fluorinated monoclinic ZrO2(-111), with 18.0 F per nm², reaction Zr* + 4 F* + 3 Zn(C2H5)2(g) → Zr vacancy + ZrF(C2H5)3(g) + 3 ZnF(C2H5)(g) at a top Zr atom (originally bonded to already come out onto the surface, 6.4 Å from its site, and has 6 F), in a rebuilt form of the surface, 1.33 nm² cell
functional: RPBE//r²SCAN+rVV10
remark: r2SCAN+rVV10 missed its lab check on which materials etch; the surface has many rebuilt forms, and lower ones may exist; the surface is metastable, as it has a lower form
overall reaction energy per atom removed: 4.73 eV

(001)-oriented CuCl2 surface, reaction Cu* + 2 Cl* + Hacac(g) → Cu vacancy + CuCl(acac)(g) + HCl(g) at a top Cu atom (originally bonded to 4 Cl), periodic surface cell, 1.67 nm² in area
functional: r²SCAN+rVV10
remark: this method missed its lab check on which materials etch; a lower magnetic state may exist
overall reaction energy per atom removed: 3.09 eV

solid CoCl2 (R-3m), etch reaction CoCl2(s) + pyridine(g) → CoCl2(py)(g) (py = pyridine)
functional: RPBE//r²SCAN+rVV10
remark: only r2SCAN+rVV10 has a lab check's verdict
overall reaction energy per atom removed: -0.21 eV

solid LaF3 (P-3c1), etch reaction LaF3(s) + THF(g) → LaF3(THF)(g)
functional: HSE06-D3(BJ)//r²SCAN+rVV10
remark: only r2SCAN+rVV10 has a lab check's verdict
overall reaction energy per atom removed: 3.38 eV

(-111) crystal plane of beta-phase ZrF4, as a surface, reaction Zr* + 4 F* + 3 Sn(acac)2(g) → Zr vacancy + ZrF(acac)3(g) + 3 SnF(acac)(g) at a top Zr atom (originally bonded to 6 F), periodic surface cell, 1.80 nm² in area
functional: r²SCAN+rVV10
remark: this method missed its lab check on which materials etch
overall reaction energy per atom removed: 1.86 eV

MgF2(110), reaction Mg* + 2 F* + 2 CH4(g) → Mg vacancy + Mg(CH3)2(g) + 2 HF(g) at a top Mg atom (originally bonded to 5 F), 1.58 nm² cell
functional: RPBE//r²SCAN+rVV10
remark: r2SCAN+rVV10 missed its lab check on which materials etch
overall reaction energy per atom removed: 8.42 eV

fluorinated α-Al2O3(0001), with 15.3 F per nm², reaction Al* + 3 F* + HI(g) → Al vacancy + AlF2I(g) + HF(g) at a top Al atom (originally bonded to 3 O and 3 F), 1.37 nm² cell
functional: rev-vdW-DF2//r²SCAN+rVV10
remark: r2SCAN+rVV10 missed its lab check on which materials etch
overall reaction energy per atom removed: 4.35 eV

NiCl2(10-14), reaction Ni* + 2 Cl* + 2 CH4(g) → Ni vacancy + Ni(CH3)2(g) + 2 HCl(g) at a top Ni atom (originally bonded to 5 Cl), 1.44 nm² cell
functional: r²SCAN+rVV10
remark: this method missed its lab check on which materials etch; another spin state is close in energy
overall reaction energy per atom removed: 7.07 eV

α-AlF3(01-12) + 1 AlF3, reaction Al* + 3 F* + 2 HBr(g) → AlFBr2(g) + 2 HF(g) at the added Al atom (originally bonded to 5 F), periodic surface cell, 1.92 nm² in area
functional: rev-vdW-DF2//r²SCAN+rVV10
remark: r2SCAN+rVV10 missed its lab check on which materials etch
overall reaction energy per atom removed: 3.34 eV

ScF3(100) surface at its five-coordinated site, reaction Sc* + 3 F* + C2H6(g) → Sc vacancy + ScF2(C2H5)(g) + HF(g) at a top Sc atom (originally bonded to 5 F), periodic surface cell, 1.62 nm² in area
functional: RPBE//r²SCAN+rVV10
remark: r2SCAN+rVV10 missed its lab check on which materials etch; the vacancy's form may be peculiar to r2SCAN+rVV10
overall reaction energy per atom removed: 7.22 eV

bare wurtzite ZnO(10-10), reaction Zn* + 2 HCl(g) + 2 CH3CN(g) → Zn vacancy holding 2 H + ZnCl2(CH3CN)2(g) at a top Zn atom (originally bonded to 3 O), 1.34 nm² cell
functional: ωB97M-V//r²SCAN+rVV10
remark: not checked against measurements
overall reaction energy per atom removed: -2.34 eV

(10-10)-oriented LaCl3 surface, reaction La* + 3 Cl* + CH3COOH(g) → La vacancy + LaCl2(CH3COO)(g) + HCl(g) at a top La atom (originally bonded to 8 Cl), periodic surface cell, 1.96 nm² in area
functional: HSE06-D3(BJ)//r²SCAN+rVV10
remark: r2SCAN+rVV10 missed its lab check on which materials etch
overall reaction energy per atom removed: 4.83 eV

amorphous GaF3 model, reaction Ga* + 3 F* + 3 SiCl4(g) → Ga vacancy + GaCl3(g) + 3 SiFCl3(g) at a top Ga atom (originally bonded to 5 F), periodic surface cell, 1.39 nm² in area
functional: r²SCAN+rVV10
remark: this method missed its lab check on which materials etch; one site of one small amorphous model
overall reaction energy per atom removed: 0.33 eV

fluorinated monoclinic HfO2(-111) surface at a F coverage of 18.3 nm⁻², reaction Hf* + 4 F* + CF3COOH(g) → Hf vacancy + HfF3(CF3COO)(g) + HF(g) at a top Hf atom (originally bonded to already come out onto the surface, 6.3 Å from its site, and has 6 F), rebuilt surface, 1.31 nm² simulation cell
functional: HSE06-D3(BJ)//r²SCAN+rVV10
remark: r2SCAN+rVV10 missed its lab check on which materials etch; the surface has many rebuilt forms, and lower ones may exist; the surface is metastable, as it has a lower form
overall reaction energy per atom removed: 2.90 eV

bare bixbyite In2O3(111), reaction In* + 3 HCl(g) + DME(g) → In vacancy holding 3 H + InCl3(DME)(g) (DME = 1,2-dimethoxyethane) at a top In atom (originally bonded to 5 O), 1.78 nm² cell
functional: HSE06-D3(BJ)//r²SCAN+rVV10
remark: not checked against measurements; the last uptake includes an O atom's return to its site
overall reaction energy per atom removed: -2.59 eV

SrF2(111), reaction Sr* + 2 F* + 2 Al(CH3)3(g) → Sr vacancy + Sr(CH3)2(g) + 2 AlF(CH3)2(g) at a top Sr atom (originally bonded to 7 F), 1.29 nm² cell
functional: HSE06-D3(BJ)//r²SCAN+rVV10
remark: r2SCAN+rVV10 missed its lab check on which materials etch
overall reaction energy per atom removed: 7.97 eV